Task: estimate the r²SCAN+rVV10 result for monoclinic Rb2Pb2Te2Se (C2/m, monoclinic).
Answer: electron effective mass 0.62 electron masses

Task: estimate the r²SCAN+rVV10 result for rhombohedral CsLaTeS (R3m, rhombohedral).
Answer: electron effective mass 0.59 electron masses